Crystal & Symmetry & Case & Method & Bond length P-Fe (at the defect) [Å] & Net spin moment [μB] \\
\hline
wurtzite GaN & #186 & Fe$_{\mathrm{Ga}}$–P$_{\mathrm{N}}$, +1 charge state, C_3v configuration & DFT (r2SCAN) & 2.160 & 4 \\